First-principles data

α-cristobalite SiO2(101) with 4.9 single silanols per nm², band of the Si-O stretch of OH bonded to Si (mixed with the bend of OH bonded to Si; motion of the slab's own bonds; 6 modes per cell) at the reacting site before the step O-H* + SiMe3(NEt2) → O-SiMe2(NEt2)* + CH4, 1.6 nm² cell by r2SCAN+rVV10 => bond length averaged over the stretching bonds 1.630 Å, bond-parallel Cartesian force constant k∥ between the two bonded atoms 26.3 eV/Å², contribution of the assigned motion to the band 55 %
clean (111) surface of rhodium, band of the symmetric Rh-F stretch of F bonded to three Rh (one mode per cell) at the reacting site before the step F* + BF2* → BF3 (earlier: BF3 dissociates at its bond to F), simulation cell of 1.0 nm² by rev-vdW-DF2 => bond length averaged over the stretching bonds 2.234 Å
clean (110) surface of tungsten, band of the symmetric Mo-F stretch of F bonded to Mo and W (mixed with the W-F stretch of F bonded to Mo and W; one mode per cell) at the reacting site after the step MoF6 → MoF5* + F*, simulation cell of 1.1 nm² by rev-vdW-DF2 (remark: the product may have lower forms) => bond length averaged over the stretching bonds 2.057 Å
Ru(0001), with a quarter layer of O in hcp hollows (2×2), band of the C-C stretch of CH bonded to two C and Ru (mixed with the bend of CH bonded to two C and Ru; the 2nd highest in wavenumber of 4 such; 2 modes per cell) at the reacting site after the step RuCp2 → Ru(C5H5)* + C5H5*, 1.0 nm² cell by rev-vdW-DF2 (remark: another conformer than in r2SCAN+rVV10; the product may have lower forms) => bond length averaged over the stretching bonds 1.454 Å
β-Si3N4(0001) with 6.0 NH2 and 6.0 NH per nm², band of the symmetric N-H stretch of NH2 bonded to Hf (one mode per cell) at the reacting site before the step N-Hf(NH2)(NMe2)2* + NH3 → N-Hf(NH2)2(NMe2)* + HNMe2 (earlier: Hf(NMe2)4 binds at N-H and loses NMe2 as HNMe2, then NH3 replaces the grafted group's NMe2 with NH2, releasing HNMe2), 1.5 nm² cell by PBEsol => bond length averaged over the stretching bonds 1.023 Å
otherwise clean Si(001)-2×1 with a top layer of Ge, band of the symmetric Si-H stretch of SiH2 bonded to two Ge (one mode per cell) at the reacting site before the step SiH2* → SiH* + H* (bridging neighbouring atoms of two dimers in one row (Ge and Ge)), simulation cell of 2.4 nm² by r2SCAN+rVV10 => bond length averaged over the stretching bonds 1.491 Å, bond-parallel Cartesian force constant k∥ between the two bonded atoms 16.2 eV/Å²
OH-covered monoclinic HfO2(-111) (2.3 terminal OH nm⁻², 2.3 bridging OH nm⁻²), band of the Hf-O stretch of OH bonded to Hf and In (mixed with the symmetric In-C stretch of CH3 bonded to In; In-O stretch of OH bonded to Hf and In; one mode per cell) at the reacting site after the step O-H* + InMe3 → O-InMe2* + CH4, simulation cell of 1.3 nm² by r2SCAN+rVV10 (remark: the product may have lower forms) => bond length averaged over the stretching bonds 2.115 Å
clean Ge(001)-2×1, band of the symmetric C-H stretch of CH3 bonded to Si (one mode per cell) at the reacting site after the step SiH3CH3(g) → SiH2CH3* + H* (at the two atoms of one dimer (bare Ge and bare Ge)), 2.6 nm² cell by r2SCAN+rVV10 (remark: the product may have lower forms) => bond length averaged over the stretching bonds 1.094 Å, bond-parallel Cartesian force constant k∥ between the two bonded atoms 30.1 eV/Å²
OH-terminated amorphous InGaZnO4 (6.9 OH nm⁻²), band of the Ga-F stretch of F bonded to Ga and W (mixed with the Zn-O stretch of OH bonded to two Zn; one mode per cell) at the reacting site after the step O-H* + WF6 → O-WF5* + HF, simulation cell of 1.2 nm² by r2SCAN+rVV10 (remark: one small patch, and a learned potential made the glass; the product may have lower forms) => bond length averaged over the stretching bonds 1.948 Å, bond-parallel Cartesian force constant k∥ between the two bonded atoms 6.1 eV/Å²
clean (111) surface of iridium, band of the Ir-H stretch of IrH bonded to 9 Ir and Si (one mode per cell) at the reacting site before the step SiH3* → SiH2* + H* (earlier: SiH4 dissociates at its bond to H), simulation cell of 1.0 nm² by r2SCAN+rVV10 (remark: one H had left the Si atom beforehand, which the equation doesn't show) => bond length averaged over the stretching bonds 1.609 Å, bond-parallel Cartesian force constant k∥ between the two bonded atoms 14.2 eV/Å²